DFT results

We ran harmonic transition-state theory on rev-vdW-DF2 on the reaction Mo((CH3)3CN)2(N(CH3)2)2* → Mo(CH3C(CH2)(CH3)N)((CH3)3CN)(N(CH3)2)2* + H* on Mo(110) precovered with 24.0 B per nm² (A = 1.75 nm²) (remark: this method missed its lab check on clean surfaces' barriers; the search may have missed a lower arrangement of the layer; may be too fast, as any rise to the separated fragments isn't counted) and found that its log10 of the rate constant of the forward reaction in s⁻¹ at 200 °C is -2.7, its log10 of the rate constant of the forward reaction in s⁻¹ at 300 °C is -0.1, its log10 of the rate constant of the forward reaction in s⁻¹ at 400 °C is 1.8 and its base-10 logarithm of the reactive sticking coefficient at 300 °C is 0.0.
When a single Rh adatom at a triangular-microfacet step edge (B step) on the (111) face of Cu is calculated with transition-state theory on RPBE with r2SCAN+rVV10's prefactor (remark: the same calculation in r2SCAN+rVV10 missed its lab check on barriers; the adatom is metastable, as it's lower once it enters or rearranges the surface), the per-path rate constant for interlayer hopping down the step at 25 °C is 0.031 s⁻¹, the per-path rate constant for interlayer hopping down the step at 100 °C is 19 s⁻¹, the per-path rate constant for interlayer hopping down the step at 250 °C is 28000 s⁻¹ and the per-path rate constant for interlayer hopping down the step at 400 °C is 1.6e+06 s⁻¹.
We ran PBEsol ΔSCF on r2SCAN geometries on Al on Ga's site next to a vacancy of Zn in InGaZnO4 (P2/m) (Ga and Zn ordered in rows, charge -2, atom: Al with 5 O at 1.76 to 2.10 Å, part of the defect) (remark: such values missed their lab check, which had only other elements) and found that its Al 2p XPS chemical shift vs. Al on the Ga site (q = 0) is -0.80 eV.
We ran transition-state theory on rev-vdW-DF2//r2SCAN+rVV10 on the reaction H* + H* → H2(g) (recombinative desorption) at neighbouring atoms of two dimers in one row (Si-H and Si-H) on Si(001)-2×1 surface with a single subsurface As atom beneath the reactive site, otherwise clean (surface supercell of 2.36 nm²) (remark: r2SCAN+rVV10 missed its lab check on barriers; a bare dimer is flat rather than buckled in some state; its electronic state is in doubt; the path was followed in a higher electronic state) and found that its log10 of the rate constant in s⁻¹ at 400 °C is -3.0, its log10 of the rate constant in s⁻¹ at 600 °C is 0.9, its log10 of the rate constant in s⁻¹ at 800 °C is 3.4 and its log10 of the rate constant in s⁻¹ at 1000 °C is 5.1.
When perovskite-type CaGeO3 (equilibrium Pnma lattice, pseudocubic axes a, b, c from shortest to longest) is calculated with r2SCAN+rVV10 (remark: this method missed its lab check), the soft TO mode frequency for E ∥ a is 225 cm-1, the frequency of the soft mode polarized along b is 290 cm-1, the ω_soft (E ∥ c) is 290 cm-1, the soft-mode share of the a-axis lattice permittivity is 0.25, the b-axis soft-mode contribution normalized to the b-axis ionic dielectric constant is 0.25 and the relative weight of the soft mode in the phonon part of the permittivity (E ∥ c) is 0.25.
We ran scalar-relativistic Hartree-Fock on a system of two uncharged Xe atoms in free space (lowest electronic state obtained, classical binary collision, repulsive part of the potential only, energy in the centre-of-mass frame) (remark: the same calculation in r2SCAN missed its lab check on noble gases' repulsion below 80 eV) and found that its cross section for momentum transfer at an energy of 100 eV is 7.21 Å², its cross section for momentum transfer at an energy of 300 eV is 4.21 Å², its cross section for momentum transfer at an energy of 1000 eV is 2.25 Å² and its cross section for momentum transfer at an energy of 3000 eV is 1.17 Å².
We ran transition-state theory on r2SCAN+rVV10 on the reaction Ru(tmm)(CO)3 → Ru(tmm)(CO)2* + CO* (Ru(tmm)(CO)3 = tricarbonyl(trimethylenemethane)ruthenium) at a full inhibitor layer of trimethoxy(propyl)silane (bound by Si(nPr)(OMe)3 → SiC6H15O3* + ½ H2; 1.8 per nm²) on clean platinum (111) surface (lateral cell area 1.67 nm², under 10 Pa of gas) (remark: not checked against measurements; from a constrained structure, not a true saddle; the inhibitors move aside, over an unknown barrier; the top may be a constrained point on the way into the layer; with estimated vibrations) and found that its Arrhenius parameter E_a for the rate constant from the adsorbed state at 250 °C is 0.06 eV, its log10 of the pre-exponential factor for the reaction from the adsorbed state in s⁻¹ at 250 °C is 12.1, its log10 of the surface reaction rate constant relative to the adsorbed state, k in s⁻¹, T = 250 °C is 11.5, its log10 of the rate constant of the reverse reaction in s⁻¹ at 250 °C is 7.2 and its log10 of the forward rate per site in s⁻¹ at 250 °C, ignoring the reverse reaction is 2.7.
When a C atom (bonded to 2 H, N and C; one of 4 alike) of gaseous tetrakis(ethylmethylamido)hafnium (Hf(NEtMe)4) (free molecule) is calculated with PBEsol ΔSCF on r2SCAN+rVV10 geometries (remark: its lab check passed, but lacked some of these elements), the vacuum-referenced C 1s core-level binding energy calibrated against one experimental peak is 290.84 eV and the C 1s core-level shift with respect to C bound to 4 H atoms in gaseous CH4 is 0.00 eV.
When V_Si in 4H-SiC (polytype 4H, cubic (k) Si site, charge state +2, direction-averaged, carrier scattering of phonons omitted) is calculated with HSE06 (partly with r2SCAN force constants) + T-matrix and Boltzmann transport (remark: the same calculation in r2SCAN missed its lab check on dopants that give free carriers; the defect's scattering is probably a little low; the change in the bonds probably reaches beyond the atoms calculated; rough, as it's largely extrapolated to long waves; rough, as its electronic state depends on the k-points; a lower structure may have been missed; this charge state may not be the stable one), the lattice thermal conductivity κ_L (300 K, 1e21 defects/cm³) is 45.2 W/m-K.
When F-atom loss on electron ionization of gaseous IrO2F2 (products: IrO2F⁺ + F + 2 e⁻) is calculated with r2SCAN-D4//ωB97X-D3(BJ) (remark: not checked against measurements), the thermochemical onset at 0 K is 13.07 eV.
We ran r2SCAN+rVV10 on the etch step (*O)3SiH + HF(g) + NH3(g) → (*O)3SiF + H2(g) + NH3(g) (HF replacing H, with NH3 as the proton's relay) on α-cristobalite SiO2(101) with 4.9 Si-H per nm² (1.63 nm² cell) (remark: not checked against measurements) and found that its co-adsorption energy of the two reactant molecules (negative if bound) is -0.98 eV, its ΔE_rxn with reactants and products at infinite separation is -1.50 eV, its final-state energy relative to the separated reactants (products still adsorbed) is -1.79 eV and its product desorption energy (total for both gas molecules) is 0.28 eV.
We ran r2SCAN on an O atom (bonded to 1 In and 3 Zn; to 2 In and 2 Zn without the defect; 3.96 Å from the defect) at an O vacancy holding two H (charge 0; as two H on metals; the missing O was bonded to 2 In and 1 Ga; nearest metals Ga at 1.8 Å, In at 2.1 Å, Zn at 3.0 Å, In at 3.2 Å and Zn at 3.4 Å) in amorphous In-Ga-Zn oxide (In:Ga:Zn = 5:1:6) (remark: not checked against measurements; a learned potential made the glass; includes a lasting rearrangement of the glass; with the core hole its sign may differ) and found that its initial-state O 1s core-level shift (CLS) from the mean O binding energy in the defect-free film is 0.14 eV and its initial-state O 1s core-level shift (CLS) from the same atom's binding energy in the pristine structure is -0.33 eV.
We ran harmonic transition-state theory on RPBE//rev-vdW-DF2 on the reaction Mo(NH2)Cl* → MoCl* + NH2* on Mo/N-terminated β-Mo2N(001) (remark: the program warned about an electronic state) and found that its log10 of the rate constant of the forward reaction in s⁻¹ at 200 °C is 3.5, its log10 of the rate constant of the forward reaction in s⁻¹ at 300 °C is 5.3 and its log10 of the rate constant of the forward reaction in s⁻¹ at 400 °C is 6.6.
We ran RPBE//rev-vdW-DF2 on CH3C(C)CHC(CH)CH3* + O* -> CH3C(C)CHC(C)CH3* + OH* on Ru (0001) (remark: not checked against measurements) and found that its reaction energy at infinite separation of the adsorbed species is 0.27 eV.
When an O atom (bonded to 2 In and 2 Ga; 3.55 Å from the defect) at an O vacancy (charge 0; the missing O was bonded to 1 In and 2 Ga; nearest metals Ga at 1.4 Å, Ga at 2.0 Å, In at 2.1 Å, Ga at 3.4 Å and Ga at 3.4 Å) in amorphous In-Ga oxide (In:Ga = 1:2) is calculated with LAK on r2SCAN geometries (remark: such values missed their lab check; a learned potential made the glass), the ¹⁷O quadrupole coupling constant (C_Q) is -3.34 MHz.
We ran transition-state theory on HSE06-D3(BJ)//r2SCAN+rVV10 on the reaction SiCl2(g) + Cl* → SiCl3* (insertion in a surface bond) at a surface Si atom on strained Si(001)-2x1:Cl (+3.0% in-plane, negative for compression) (surface supercell of 2.51 nm²) (remark: not checked against measurements) and found that its base-10 logarithm of the per-site rate (s⁻¹, per free site) of barrier crossing from the gas at 1 Torr and 400 °C is 1.3, its base-10 logarithm of the per-site rate (s⁻¹, per free site) of barrier crossing from the gas at 1 Torr and 600 °C is 1.3, its base-10 logarithm of the per-site rate (s⁻¹, per free site) of barrier crossing from the gas at 1 Torr and 800 °C is 1.4, its base-10 logarithm of the per-site rate (s⁻¹, per free site) of barrier crossing from the gas at 1 Torr and 1000 °C is 1.5, its log10 of the rate coefficient in s⁻¹ for crossing the barrier out of the adsorbed state at 400 °C is 9.6 and its log10 of the rate coefficient in s⁻¹ for crossing the barrier out of the adsorbed state at 600 °C is 10.0.
We ran PBE0-D3(BJ) on a saddle from the learned potential OrbMol-v2 on the gas-phase ligand exchange SiH(N(CH3)2)3 + Al(CH3)3 → Si(CH3)(N(CH3)2)3 + AlH(CH3)2 (remark: not checked against measurements; DFT didn't confirm this saddle) and found that its relative electronic energy ΔE of the singlet TS (separated reactants as zero) is 37.1 kJ/mol.
We ran r2SCAN + T-matrix and Boltzmann transport on Er on C's site in C (Fd-3m) (charge -1, no free-carrier scattering, 1e20 defects/cm³, 300 K, relaxation-time approximation) (remark: this method missed its lab check on dopants that give free carriers) and found that its frequency below which phonons carry 50% of the heat is 13 THz and its phonon mean free path at 50% cumulative thermal conductivity is 100 nm.
We ran HSE06 ΔSCF on r2SCAN+rVV10 geometries on a C atom (in CH3; bonded to 3 H, and to Ga of the surface) of reacted SiMe3(NMe2) (split into C4H12NSi (on Ga and N) and CH3 (on Ga)) on clean (10-10) surface of GaN (adsorbate coverage of 1.01 per nm²) (remark: its lab check passed, but had no case like this; other products may be lower) and found that its C 1s XPS binding energy referred to the vacuum level of the surface before adsorption and calibrated to a single measured peak is 288.57 eV.
We ran B2GP-PLYP-D3(BJ)//ωB97X-D3(BJ) on the gas-phase DEA reaction e⁻ + SbO → Sb + O⁻ (remark: not checked against measurements) and found that its thermochemical onset at 0 K is 2.88 eV.
When hexafluoroacetylacetone (enol) adsorbed on hydroxylated wurtzite ZnO(10-10), with 3.0 terminal OH, 3.0 bridging OH and 3.0 H2O per nm² (coverage 0.75 per nm², reacted: split into C5HO2F6 (on Zn) and H (on O), 1 O-H bond opened) is calculated with HSE06-D3//r2SCAN+rVV10 (remark: not checked against measurements; other products may be lower), the reaction energy for chemisorption from the gas, with reaction at the surface (negative = exothermic) is -1.07 eV.
When a Ga atom (bonded to 4 O; 3.81 Å from the defect) at an O vacancy (charge 0; the missing O was bonded to 1 In, 1 Ga and 2 Zn; nearest metals Ga at 1.6 Å, Zn at 1.7 Å, In at 2.4 Å, Zn at 2.6 Å and Zn at 3.3 Å) in amorphous In-Ga-Zn-O (In:Ga:Zn = 1:1:4) is calculated with r2SCAN (remark: such values missed their lab check; a learned potential made the glass), the NQCC C_Q for Ga-71 is 9.9 MHz and the electric field gradient asymmetry parameter is 0.33.
When SiF2N(CH3)2(ads) → N(CH3)2(ads) + SiF2(ads) on mixed-terminated (Co/Si) CoSi(100) is calculated with rev-vdW-DF2 (remark: not checked against measurements), the reaction energy at infinite separation of the adsorbed species is 0.59 eV.
We ran r2SCAN on the O-site N dopant in amorphous InGaZnO (In/Ga/Zn = 1/2/1) (at an O site with original Ga–O bond lengths of 1.88, 1.93 and 1.98 Å, E_F at the CBM, referenced to ½N2 and ½O2) (remark: a learned potential made the glass; not checked against measurements, and a related check on crystals missed; a single hole may be bound too weakly; one site in one model) and found that its E_form, charge state 0 is 4.60 eV.